Computed values

ReMoSbS2 (space group Pm) by DFT (PBE) => mean interatomic distance between molybdenum and its 3 nearest neighbouring atoms 2.373 Å, mean interatomic distance between rhenium and its 3 nearest neighbouring atoms 2.349 Å
hafnium zirconium molybdenum nitride (Hf6ZrMoN4) (space group Imm2) by DFT (PBE) => mean interatomic distance between molybdenum and its 3 nearest neighbouring atoms 2.180 Å